monoclinic ZrO2 (P21/c), interstitial N, charge +2, spin 1/2, about C1 symmetry, nucleus: O with 4 Zr at 2.10 to 2.27 Å, 2.46 Å from the atom with the most spin; r2SCAN on HSE06 geometries; e²qQ/h for ¹⁷O: -1.06 MHz; local spin population from Voronoi analysis: 0.020 electrons
alpha-quartz SiO2 (P3221), vacancy of Si, charge -3, spin 1/2, about C1 symmetry, nucleus: O with 2 Si at 1.58 to 1.82 Å, part of the defect, 2.97 Å from the atom with the most spin; r2SCAN on HSE06 geometries (remark: HSE06, which gave the structure, may spread the hole too far); e²qQ/h for ¹⁷O: -5.71 MHz; local spin population from Voronoi analysis: -0.001 electrons
corundum (aluminium oxide), C_i center, charge +1, spin 1/2, about C1 symmetry, nucleus: O with 4 Al at 1.86 to 1.91 Å, 2.36 Å from the atom with the most spin; r2SCAN on HSE06 geometries (remark: this charge is never the stable one; the sign means little, as η is near 1); e²qQ/h for ¹⁷O: 2.89 MHz
sinoite (disilicon dinitride oxide), v_N–v_Si, charge 0, spin 1/2, about C1 symmetry, nucleus: O with 2 Si at 1.62 to 1.63 Å, 2.67 Å from the atom with the most spin; r2SCAN on HSE06 geometries; e²qQ/h for ¹⁷O: -4.87 MHz; local spin population from Voronoi analysis: 0.039 electrons
monoclinic hafnium dioxide (P21/c, monoclinic), Ni_i center, charge +3, spin 1/2, about C1 symmetry, nucleus: O with 1 Ni at 1.83 Å and 3 Hf at 2.18 to 2.22 Å, 1.83 Å from the atom with the most spin, the higher in isotropic coupling's size of 2 such; r2SCAN on HSE06 geometries; e²qQ/h for ¹⁷O: -5.98 MHz; local spin population from Voronoi analysis: -0.015 electrons
wurtzite ZnO (P63mc), C on O's site, charge -1, spin 1/2, about C1 symmetry, nucleus: O with 4 Zn at 1.95 to 2.03 Å, 3.24 Å from the atom with the most spin, mean of 2 alike; r2SCAN on HSE06 geometries; e²qQ/h for ¹⁷O: 0.36 MHz; local spin population from Voronoi analysis: 0.024 electrons
indium gallium zinc oxide (P2/m, monoclinic), Au_Ga center, Ga and Zn ordered in rows, charge +1, spin 1/2, about Cs symmetry, nucleus: O with 1 Au at 1.98 Å and 3 In at 2.22 to 2.39 Å, 3.1 Å from the atom with the most spin; r2SCAN on HSE06 geometries; e²qQ/h for ¹⁷O: -7.80 MHz; local spin population from Voronoi analysis: 0.015 electrons
beta-Ga2O3 (C2/m), Mn on Ga's site, charge 0, spin 2, on the Ga site with 6 O at a mean 2.00 Å, about C1 symmetry, nucleus: O with 3 Ga at 1.84 to 2.03 Å and 1 Mn at 2.21 Å, 2.21 Å from the atom with the most spin; DD-PBE0 on HSE06 geometries (remark: the sign means little, as η is near 1); e²qQ/h for ¹⁷O: 3.05 MHz
B1 magnesia, v_Mg–v_O, charge -1, spin 1/2, about C4v symmetry, nucleus: O with 5 Mg at 1.99 to 2.06 Å, 4.81 Å from the atom with the most spin, mean of 4 alike; r2SCAN on HSE06 geometries; e²qQ/h for ¹⁷O: 1.21 MHz; local spin population from Voronoi analysis: 0.014 electrons
cubic yttrium(III) oxide (Ia-3, cubic), v_Y center, charge +1, spin 1, on the Y site with 6 O at a mean 2.28 Å, about C1 symmetry, nucleus: O with 3 Y at 2.15 to 2.23 Å, 3.14 Å from the atom with the most spin; HSE06 hybrid DFT (remark: the state is in doubt; the sign means little, as η is near 1); e²qQ/h for ¹⁷O: 1.02 MHz; EFG asymmetry (Vxx − Vyy)/Vzz: 0.93
rutile (titania), H_i–H_i, charge 0, spin 1, about C1 symmetry, nucleus: O with 3 Ti at 1.87 to 2.03 Å, 5.85 Å from the atom with the most spin; HSE06 hybrid DFT (remark: the sign means little, as η is near 1); e²qQ/h for ¹⁷O: 1.41 MHz; EFG asymmetry (Vxx − Vyy)/Vzz: 0.91
c-indium sesquioxide, Na_In center, charge -1, spin 1/2, on the In site with 6 O at a mean 2.18 Å, about C1 symmetry, nucleus: O with 4 In at 2.13 to 2.25 Å, 2.69 Å from the atom with the most spin; r2SCAN on HSE06 geometries (remark: this charge is never the stable one); e²qQ/h for ¹⁷O: -2.12 MHz; local spin population from Voronoi analysis: 0.075 electrons